DFT results

formula  symmetry  theory  formation energy per atom [eV atom⁻¹]
Rb4SrMgZn2F12  I4/mmm  PET-MAD-S 1.6 (machine-learned potential)  -3.23